DFT results

Compound & System & Functional & Remark & Axial ¹⁰⁵Pd hyperfine coupling b (A∥ = a + 2b) [MHz] \\
\hline
4H-SiC & Pd-on-Si substitution, 4H polytype, charge 0, spin 1, on the hexagonal site of Si, about Cs symmetry, nucleus: Pd with 4 C at 2.03 to 2.10 Å, part of the defect and with the most spin & PBEsol on HSE06 geometries & transition-metal guests' couplings missed their lab check; the ground state is unsure; the orbital term is left out, and may be large & 12.1 \\
wurtzite ZnO & Pd-on-Zn substitution, charge +1, spin 3/2, about C3v symmetry, nucleus: Pd with 4 O at 2.03 to 2.06 Å, part of the defect and with the most spin & DD-PBE0 on HSE06 geometries & transition-metal guests' couplings missed their lab check; the orbital term is left out, and may be large & 1.88 \\